HSE06 gives a (100) film of Ni2AuZn (about 8 Å thick (on the ordered crystal's own axes), with Pt for the outermost Au) a spin polarisation near the Fermi level of 11.42 % and a highest spin moment of any atom of 0.998 μB.

PBEsol predicts that the (100) surface plane of SrLaNiO4 (strontium lanthanum nickel oxide) in #107 (3.8 Å film) (remark: doubtful) has a spin polarisation near the Fermi level of 6.14 %.

HSE06 gives Zr(Ta) in TaVPd6 intermetallic in #123 (1 in 4) (remark: doubtful: the average over energy may be far from the value at the Fermi level itself, and can even change the other way) a spin polarisation near the Fermi level of 47.82 %.

r2SCAN gives the (110) surface plane of Mg2TiAu3 intermetallic in #123 (8.9 Å film) (remark: doubtful) a spin polarisation near the Fermi level of 13.30 %.

HSEsol gives Fe(Cu) in CuIn5 intermetallic in #140 (1 in 4) a spin polarisation near the Fermi level of -3.38 %, a total spin moment ms of the cell of 1.955 μB and a highest spin moment of any atom of 2.842 μB.

r2SCAN gives the (11-20) surface plane of CoCu2 intermetallic in #187 (7.4 Å film) (remark: doubtful) a spin polarisation near the Fermi level of -26.43 %.

HSE06 predicts that Ti4MnAu3 intermetallic in #123 (remark: doubtful: the cells may be in different spin or electronic states, so their differences needn't come from the stated change) has a spin polarisation near the Fermi level of -8.35 % and a highest spin moment of any atom of 0.826 μB.

r2SCAN+rVV10 gives Si substituting for Al (site 3 of 4) in NiCu3Al2 in P3m1 (6.25% Si) a spin polarisation near the Fermi level of -17.56 % and a highest spin moment of any atom of 0.550 μB.

PBEsol gives DyAgSi (dysprosium silver silicide) in #189 a spin polarisation near the Fermi level of -89.15 % and a highest spin moment of any atom of 4.750 μB.

PBEsol gives the (110) surface plane of Ti5NiGa4 intermetallic in #123 (3.9 Å film) a spin polarisation near the Fermi level of -19.33 % and a highest spin moment of any atom of 0.758 μB.

r2SCAN gives Fe substituting for Cu in ZrCuSiP in P4/nmm (1 in 8) a spin polarisation near the Fermi level of -24.24 %, a total spin moment ms of the cell of 2.502 μB and a highest spin moment of any atom of 2.380 μB.

r2SCAN gives neutral Vac(Sr) (site 1 of 2) in Sr3ZrFe2O9 (strontium zirconium iron oxide) in #164 (45-atom cell) (remark: doubtful) a spin polarisation near the Fermi level of 53.13 %.